V3MnRu2 [P4/mmm] by r²SCAN -> interband part of Im ε(ω) at a photon energy of 3 eV 31, interband part of Im ε(ω) at a photon energy of 5 eV 12
Y$_{3}$Se$_{2}$S [P-3m1] by r²SCAN -> 4d-projected local density of states at the Fermi level per eV per yttrium atom 0.84, 4p-projected local density of states at the Fermi level per eV per selenium atom 0.083, 3p-projected local density of states at the Fermi level per eV per sulfur atom 0.070
NaCaPaS$_{4}$ [Imma] by HSE06 -> calculated VBM–CBM gap 2.87 eV
LiTl2MnBr5 [Cmc21] by r2SCAN+U+rVV10 -> V$_{zz}$(Li) 0.091 ×10²¹ V/m², EFG asymmetry parameter η at the Li site 0.52, magnitude of C$_{Q}$(Li) 0.088 MHz, highest Li NQR frequency 0.046 MHz, V$_{zz}$(Mn) -1.84 ×10²¹ V/m², EFG asymmetry parameter η at the Mn site 0.90
Ni$_{2}$RhZn$_{2}$ [C2/m] by r²SCAN -> maximum ρλ over the transport axes 13.9 ×10⁻¹⁶ Ω m²
CoCm$_{2}$(SO$_{4}$)$_{2}$(TeO$_{3}$)$_{2}$ [P-1] by r2SCAN+U shifted to the HSE06 gap -> refractive index in the long-wavelength limit 1.85, optical dielectric constant 3.41, index of refraction at 589 nm 1.88, long-wavelength birefringence 0.081, Δn at 589 nm 0.091, Abbe number 41
DyGe2Pt2 [I4/mmm] by r²SCAN -> interband part of Im ε(ω) at a photon energy of 3 eV 10, interband part of Im ε(ω) at a photon energy of 5 eV 8.7
ScRuRhSi$_{2}$ [I-4m2] by r²SCAN -> magnitude of C$_{Q}$(Ru) 28.9 MHz, highest Ru NQR frequency 8.66 MHz, V$_{zz}$(Rh) 4.49 ×10²¹ V/m², EFG asymmetry parameter η at the Rh site 0.00, V$_{zz}$(Si) -0.98 ×10²¹ V/m², EFG asymmetry parameter η at the Si site 0.19